DFT results

Crystal & Theory & Remark & E$_{a}$ for hopping along the fast-diffusion direction [eV] \\
\hline
B adatom on Rh(100) & RPBE & the same calculation in r2SCAN+rVV10 missed its lab check on barriers; the saddle lies beneath the surface & 1.174 \\
single Zn adatom on Si(100)-(2×1), with one OH and one H on each dimer, and every OH on the same side of the row & rev-vdW-DF2 & the same calculation in r2SCAN+rVV10 missed its lab check on barriers; the adatom is only metastable, as it can react with the surface; the search for paths was incomplete; a lower route may have been missed; the saddle is unconfirmed & 0.137 \\